Compound  Symmetry  Case  Theory  Remark  Result
AlCsTe2  C2/c  -  DFT (PBEsol)  -  cell volume per atom 39.4 A^3/atom
Cu6CaAs2  P4/mmm  -  LDA (VWN)  -  calculated band-gap energy 0.00 eV
Pd5CoSi3  I-4m2  -  rev-vdW-DF2  -  density of electronic states g(E) within roughly 0.2 eV on either side of the Fermi level 0.354 states/eV per atom
CsNaI2O6  Pm  -  MACE-MPA-0+D3(BJ) (machine-learned potential)  without LO-TO splitting  highest Γ-point phonon frequency 762 1/cm
Cu2MnGa  Fm-3m  -  r2SCAN meta-GGA  -  net magnetization 0.98 Bohr magnetons per atom
Ga3Pd4La2Si  P-4m2  -  r2SCAN+SOC  -  cell volume per atom 19.3 A^3/atom
1T-PdSe2  P-3m1  -  DFT (PBEsol)  -  density of electronic states g(E) within roughly 0.2 eV on either side of the Fermi level 0.406 states/eV per atom; mean Fermi speed 5.714 10⁵ m/s
ordered Hf0.5Zr0.5Si2C3  Cm  -  r2SCAN meta-GGA  -  median ħω of optical transitions 4.950 eV
HfCdSi2O7  C2  -  r2SCAN meta-GGA  -  harmonic mean of the directional hole effective masses 2.121 m0; median ħω of optical transitions 11.38 eV
GaMgF5  C2/c  -3.6% biaxial strain in the (100) plane  revM06  -  calculated band-gap energy 10.57 eV
BaPbAl4Se4Te4  C222  -  DFT (PBEsol)  -  harmonic mean of the directional hole effective masses 0.485 m0; median ħω of optical transitions 4.221 eV
Al2FeV3C2  P3m1  -  SOGGA  -  density of electronic states g(E) within roughly 0.2 eV on either side of the Fermi level 0.498 states/eV per atom; spin polarization near the Fermi level -22.19 %; maximum site-projected spin moment 1.537 μ_B